crystal	symmetry	system	method	remark	result
the gas-phase dissociation BHCl2 → BCl2 + H	-	-	PBE0-D3(BJ)//ωB97X-D3(BJ)	not checked against measurements	ΔE_diss(0 K) 4.27 eV
gas-phase reaction Al(Me-amd)3 + H2O → Al(OH)(Me-amd)2 + HMe-amd	-	Me-amd: N,N'-dimethylacetamidinato	r2SCAN-D4//PBE0-D3(BJ)	not checked against measurements	ΔH_rxn at 298 K 5.0 kJ/mol
gas-phase reaction TeH(CF3) → Te + CHF3	-	-	transition-state theory on r2SCAN-D4//PBE0-D3(BJ)	not checked against measurements; the products need a change of spin	base-10 logarithm of the high-pressure limiting rate constant (in s⁻¹) at 200 °C -9.1; base-10 logarithm of the high-pressure limiting rate constant (in s⁻¹) at 300 °C -5.2; base-10 logarithm of the high-pressure limiting rate constant (in s⁻¹) at 400 °C -2.5
TiSi	Pnma	free-standing 1.09 nm thick (010) film, 6 atomic layers	RPBE on rescaled r2SCAN geometries	not checked against measurements	energy ΔE above the bulk crystalline phase (T = 0 K) 0.300 eV atom⁻¹; surface excess energy based on nominal area at 0 K 1.74 J m⁻²
the reaction CH3N(CH2)CHC(CH2)O* + O* → CH2N(CH2)CHC(CH2)O* + OH* on Cu(111)	-	-	optB88-vdW//rev-vdW-DF2	the same calculation in rev-vdW-DF2 missed its lab check	E_TS − E_IS, with the reactants adsorbed separately as the initial state 0.58 eV
the gas-phase reaction Si(CH3)3(OCH(CH2N(CH3)2)(CH3)) → CH3N(CH3)CH2C(CH3)O + SiH(CH3)3	-	-	ωB97M-V//PBE0-D3(BJ)	not checked against measurements	Δ_rH(298 K) 162.5 kJ/mol
amorphous InGaZnO4 of low density (5.53 g/cm³)	-	Zn atom (bonded to 5 O at 1.99 to 2.37 Å), defect-free, quenched sample 8	r²SCAN	such values missed their lab check; a learned potential made the glass; the sign means little, as η is near 1	⁶⁷Zn NMR quadrupolar coupling parameter C_Q -14.7 MHz; electric field gradient asymmetry parameter 0.99
isolated Na adatom on an unsupported 1T-PtSe₂ monolayer	-	-	rev-vdW-DF2	depends on the cell's size; not checked against measurements	neutral defect formation energy referenced to bcc Na -0.61 eV
O vacancy near the o-Hf₀.₅Zr₀.₅O₂(100)/a-SiO₂ interface	-	5.0 Å into the amorphous SiO2 from interface 1, total charge 0, reaction: Si-Si + H2 → Si-H + H-Si	HSE06 + transition-state theory with a kT/h prefactor	one path at one site in one model; may include a change elsewhere in the stack; not checked against measurements	order of magnitude, log10(k/s⁻¹), of the forward rate with zero-point vibrational energy correction at 125 °C -14.5; order of magnitude, log10(k/s⁻¹), of the forward rate with zero-point vibrational energy correction at 400 °C -3.1; log10 of the ZPE-corrected reverse rate constant in s⁻¹ at 125 °C -21.4; log10 of the ZPE-corrected reverse rate constant in s⁻¹ at 400 °C -7.1
protonolysis reaction TiI₄ + HN(CH₃)₂ → Ti(N(CH₃)₂)I3 + HI in the gas phase	-	-	PBE0-D3(BJ)//ωB97X-D3(BJ)	the same calculation in ωB97M-V missed its lab check on transition metals' reaction enthalpies	Δ_rH(298 K) 23.4 kJ/mol
S substituting for Sc at the coincidence interface of Al3Sc(111) with N-terminated WC-type TaN(0001)	-	one solute atom per 0.87 nm², matched at 1:4 surface cells, rotated by 0°, TaN strained by -1.6% and -1.6%	r²SCAN	not checked against measurements; an idealized interface, with no sites tried inside the TaN	E_seg at the most stable segregation site, relative to a substitutional site in bulk Al₃Sc (negative if bound) -0.92 eV
SiO2 on Si(001) under 1.5% biaxial tension	-	Si dangling bond (backed by three Si, a model of the Pb1 centre) near the interface, at a depth of 1.1 Å in the Si from interface 1	HSE	one site in one model; this method failed its lab check	U_eff (q = 0) 0.99 eV
bond-switch-generated a-SiO₂ of normal density	-	one NH3 molecule, one amorphous cell, at its Si7O7 ring bottleneck, nearest atom 2.23 Å from the center in the gas-free matrix, minimum penetrant–matrix distance H–O 1.87 Å	transition-state theory on r2SCAN+rVV10	not checked against measurements; the glass is a bond-switching model; a lower path may be missing; uncertain by an order of magnitude or more; a real film may be far more permeable	log₁₀[P/(mol m⁻¹ s⁻¹ Pa⁻¹)] (that cell, dilute gas, 200 °C) -20.8; log₁₀[P/(mol m⁻¹ s⁻¹ Pa⁻¹)] (that cell, dilute gas, 400 °C) -19.2; log₁₀[P/(mol m⁻¹ s⁻¹ Pa⁻¹)] (that cell, dilute gas, 900 °C) -17.5
AlAs	F-43m	antiphase boundary on (110), after sliding sideways from the ideal structure, under 2% compressive biaxial strain in the plane	r²SCAN	not checked against measurements	fault energy per unit area 1042 mJ/m²
interstitial O at the asymmetric 33.6° grain boundary (-2 -13 5)/(-3 -3 2) (Σ33) in bcc Mo	-	site ranked 57 of 90 from the most stable by a learned potential, 0.72 solute atoms per nm²	RPBE	not checked against measurements	binding energy relative to the solute's most stable bulk Mo site, negative when bound -0.84 eV
RhIn₃	P4₂/mnm, tetragonal	r2SCAN-optimized geometry	r2SCAN + Boltzmann transport with a constant mean free path	this method missed its lab check; a component's sign depends on the scattering that is assumed; the bands' parts of the mean Hall coefficient nearly cancel, so unequal scattering could change even its sign	ordinary low-field Hall coefficient R_H for B ∥ a at 295 K (negative for electrons) 4.68 ×10⁻¹⁰ m³/C; ordinary Hall resistivity per unit field ρ_H/B at 295 K for weak B along c (negative for electron-like conduction) -19.5 ×10⁻¹⁰ m³/C; direction-averaged initial slope dρ_H/dB of the ordinary Hall resistivity at 295 K (negative if electron-like) -3.37 ×10⁻¹⁰ m³/C
a-InGaZnO (In:Ga:Zn = 10:1:1)	-	O atom (neighbours Zn at 1.98 Å (which has 5 O), In at 2.13 Å (6 O), In at 2.15 Å (6 O), In at 2.22 Å (7 O)), defect-free quenched configuration #3, spectral broadening 1 eV, measured ZnO peak used as the energy calibration standard	r2SCAN with a full core hole	such values missed their lab check; a learned potential made the glass	O K-edge absorption onset at a cross section of 0.25 Mb 531.75 eV; centre of gravity of the oxygen K-edge X-ray absorption spectrum over 528–548 eV 538.65 eV; photon energy of the 1st of 2 absorption maxima at the oxygen K edge 534.2 eV; energy of the 2nd of 2 peaks in the O K-edge XANES 539.4 eV
the gas-phase reaction HfCp(NMe2)3 → HfCpH(NMe2)2 + MeN=CH2	-	-	ωB97M(2)//PBE0-D3(BJ)	not checked against measurements	ΔH_rxn at 298 K 182.2 kJ/mol
zinc blende ZnSe	-	Wᵢ center, atoms exchanged with reservoirs of the pure elements	r2SCAN with HSE06 band edges	a lower state may be missing; not checked against measurements	formation energy with the Fermi level at midgap 5.28 eV; thermodynamically stable charge state at E_F = E_VBM + E_g/2 2 e
Ge-I	-	B_Ge–Oᵢ, defect charge -1, lattice constants taken from experiment	r²SCAN	-	average Bader charge of 3 Ge atoms 4.4 Å from the defect center -0.02 e
Ga vacancy near the pseudomorphic Al₀.₅Ga₀.₅N/GaN(0001) interface	-	6.0 Å into the Al₀.₅Ga₀.₅N from interface 2, the N-face (0001̄) of GaN against Al₀.₅Ga₀.₅N, site bonded to 4 N	HISS	one site in one model; a nearby site is lower; a lower state of another sort isn't counted; the same calculation in HSE06 missed its lab check	U_eff (q = -2) 0.43 eV
interstitial Na in amorphous GeO₂	-	charge q = +1, average of all cells	r2SCAN+rVV10 on r2SCAN geometries	not checked against measurements; a learned potential made the glass	E_m (10 Å, from lowest-energy site) 0.46 eV
amorphous Ga-Zn oxide (Ga:Zn = 5:1)	-	O atom (neighbours Ga at 1.84 Å (which has 4 O), Ga at 1.87 Å (4 O), Ga at 1.93 Å (5 O)), defect-free, quenched sample 2	HSE06 ΔSCF on r2SCAN geometries	not checked against measurements; a learned potential made the glass	O 1s chemical shift in binding energy, referenced to the average of all O sites in the defect-free film 0.10 eV
(2×1) Si(100) with one hydrogen atom chemisorbed on each atom of the surface dimers	-	etch step (*Si)2(*SiH)SiF + HF(g) → (*Si)2SiF2 + *SiH2 (HF breaking the Si-Si dimer bond; doped with P; P in place of a subsurface Si, two bonds from the site), computational cell spanning 1.18 nm² in the surface plane	r2SCAN+rVV10	a state is metallic, and so sensitive to the k-mesh; for very heavy doping, and the dopant's effect is uncertain by about 0.1 eV	μ_⊥(products adsorbed) − μ_⊥(initial surface) per cell, positive toward the vacuum 0.00 e Å
bare W(110)	-	ordered monolayer of the amine C6H7N (R-NH2 → RNH2*, R = phenyl), 4.72 molecules per nm², 2 per cell	rev-vdW-DF2	this kind of calculation missed its lab check	monolayer thickness (top atom of the uncoated surface to top atom of the molecules, excluding H) 6.1 Å
isolated Fe atom on free-standing monolayer h-BN with a tetravacancy (one N and its 3 neighbours removed) whose 6 rim sites are occupied by O	-	where the adatom comes to rest	r2SCAN+rVV10	this method missed its lab check	absolute out-of-plane displacement from the sheet mid-plane 1.56 Å
amorphous HfO2 with 6.7 OH per nm²	-	reaction O-H* + HfCp2Me2 → O-Hf(C5H5)Me2* + CpH (HfCp2Me2 = bis(cyclopentadienyl)dimethylhafnium) at a full inhibitor layer of butanethiol (bound by BuSH + OH* → C4H9S* + H2O; 3.3 per nm²), less one molecule per cell,, 1.19 nm² cell	optB88-vdW//r2SCAN+rVV10	not checked against measurements; one patch of a glass that a learned potential made	apparent barrier (transition state vs. separated reactants) 0.10 eV; activation energy from the adsorbed state 1.14 eV; increase in TS energy caused by the inhibitor, relative to the uninhibited surface, each at its best site 0.19 eV; final-state energy with products adsorbed, relative to reactants at infinite separation -1.11 eV; ΔE, separated reactants → separated products -0.61 eV
the gas-phase reaction ReCp(CO)2(py) → ReCp(CO)(py) + CO	-	py: pyridine	ωB97M(2)//PBE0-D3(BJ)	not checked against measurements; a ground state's spin is unsure	bond-breaking enthalpy at 298 K 275.8 kJ/mol
O_i defect in amorphous In-Ga-Zn oxide, cation ratio In:Ga:Zn = 1:3:2	-	at a site where it rests at charge 0 as a peroxide ion, with O bonded to Zn at 1.98 Å, Zn at 2.07 Å, and O bonded to Ga at 1.85 Å, Ga at 2.13 Å	DD-PBE0	a learned potential made the glass; not checked against measurements, and a related check on crystals missed; a single hole may be bound too weakly; one site in one model; includes a lasting rearrangement of the glass	correlation energy U -0.56 eV
Be–Al pair (neutral atoms, isolated)	-	zero of energy at infinitely separated atoms, lowest electronic state obtained	scalar-relativistic Hartree-Fock	not checked against measurements	interaction energy at a separation of 0.25 Å 860.5 eV; interaction energy at a separation of 0.3 Å 617.3 eV; interaction energy at a separation of 0.35 Å 450.2 eV; interaction energy at a separation of 0.4 Å 331.3 eV; interaction energy at a separation of 0.45 Å 246.0 eV; interaction energy at a separation of 0.5 Å 184.8 eV
the gas-phase dissociative electron attachment e⁻ + CrO → Cr⁻ + O	-	-	PBE0-D3(BJ)//ωB97X-D3(BJ)	not checked against measurements	E_th (thermochemical, 0 K) 3.81 eV
(2×2)-O/Ru(0001) (0.25 ML, hcp hollow)	-	F atom (in C4F5; bonded to C, and to Ru of the surface) of reacted hexafluorobutadiene (split into F (on Ru) and C4F5 (on O and Ru)), coverage = 0.99/nm2	r2SCAN ΔSCF on r2SCAN+rVV10 geometries	its lab check passed, but had no case like this; other products may be lower	F 1s binding energy (referenced to the Fermi level, calibrated to one measured line) 685.38 eV